First-principles data

We ran HSE on the (1 0 0) surface plane of CaSr2BN3 (space group P4/mmm, no. 123) (terminated by a half-occupied layer of Sr2N over CaBN2, from the bulk band edges) (remark: The ionisation energy lies outside the usual range, so it may be wrong) and found that its VBM depth below vacuum is 1.60 eV.
When the (011) surface of Ag2Cu(NO3)4 (space group P-1) (ending in 2 O over O, from the bulk band edges) is calculated with r²SCAN, the VBM depth below vacuum is 6.60 eV.